Computed values

Formula & Space group & System & Theory & ΔH$_{f}$ [eV/atom] \\
\hline
V3MoO6 & R3 & - & DFT-HSE06 & -2.48 \\
B$_{2}$MgO$_{6}$Pb & R$\bar{3}$, rhombohedral & - & r²SCAN+rVV10 & -2.30 \\
ScNiC2 & P4/nmm & - & DFT-r2SCAN & -0.37 \\
BeGeP$_{2}$ & I$\bar{4}$2d, tetragonal & spin-restricted & DFT-r2SCAN & -0.34 \\
MnSn7O16 & R-3 & - & r²SCANh & -1.74 \\
intermetallic SrMg$_{2}$Cu$_{9}$ & P6$_{3}$/mmc, hexagonal & - & DFT-r2SCAN & -0.08 \\
O$_{5}$PSb & C2/c, monoclinic & - & DFT-HSE06 & -1.83 \\
Sb$_{16}$Si$_{9}$Zn$_{7}$ & P$\bar{4}$, tetragonal & - & DFT-r2SCAN & 0.05 \\
Ti$_{3}$Se (titanium selenide) & Cmcm, orthorhombic & - & DFT-r2SCAN & -0.70 \\
Mg$_{2}$VN$_{3}$ (magnesium vanadium nitride) & Cmc2$_{1}$, orthorhombic & - & DFT-r2SCAN & -1.16 \\
intermetallic VAl & Cmmm, orthorhombic & - & DFT-r2SCAN & -0.31 \\
Co7Ni2 & P-31m & - & DFT-PBEsol & 0.01 \\
Nb$_{2}$Te (niobium telluride) & C2/m, monoclinic & - & DFT-r2SCAN & -0.33 \\
Sr$_{4}$Sn$_{3}$O$_{10}$ (strontium tin oxide) & Pbca, orthorhombic & - & DFT-r2SCAN & -2.55 \\
SSb$_{4}$Te$_{2}$ & R$\bar{3}$m, rhombohedral & - & r²SCAN+rVV10 & -0.12 \\
Si2BP & I-42d & - & HSEsol & -0.21 \\